DFT results

With r2SCAN ΔSCF on r2SCAN+rVV10 geometries, we obtain for a surface Ti atom (bonded to 8 Si, and to Cl of the adsorbate; 0.1 Å above the adsorbate-free surface's top heavy atom; one of 2 alike) beside reacted SnCl4 (split into Cl2Sn (on Si and Ti) and 2 × Cl (on Ti)) on TiSi2(001) (Strukturbericht C54, clean surface) (surface coverage 0.64 nm⁻²) (remark: its lab check passed, but had no case like this; the thin slab distorts; the surface is metastable, as it has a lower form; its calibration, in a metal, may not carry over; other products may be lower) an EB(Ti 2p3/2) (EF = 0, calibrated to one experimental line) of 454.26 eV.
Calculations on a surface Ti atom (bonded to H and 5 N; 0.1 Å above the adsorbate-free surface's top heavy atom; one of 2 alike) beside the adsorbed product of the step B2H6 → H* + B2H5* (B2H6 dissociates at its B-H bond) on bare TiN(100) (coverage 0.86 per nm²) with r2SCAN ΔSCF on r2SCAN+rVV10 geometries (remark: its lab check passed, but had no case like this; its calibration, in a metal, may not carry over; the product may have lower forms) yield an EB(Ti 2p3/2) (EF = 0, calibrated to one experimental line) of 455.01 eV.
With r2SCAN ΔSCF on r2SCAN+rVV10 geometries, we obtain for a surface Ti atom (bonded to 5 O, and to N of the adsorbate; 1.5 Å below the adsorbate-free surface's top heavy atom; one of 2 alike) beside the adsorbed product of the step O-H* + Zr(NMe2)4 → O-Zr(NMe2)3* + HNMe2 on TiO2(001) (anatase, hydroxylated, terminal OH at 4.7 nm⁻²) (surface coverage 0.78 nm⁻²) (remark: its lab check passed, but had no case like this; the real surface's full reconstruction is left out; its calibration, in a metal, may not carry over; the product may have lower forms; less sure, as electrons probably drifted into a level that the hole pulls down; less sure for a transition metal in a compound) a Ti 2p3/2 core ionization energy (relative to the vacuum level of the surface with no adsorbate, calibrated using one experimental peak) of 463.12 eV.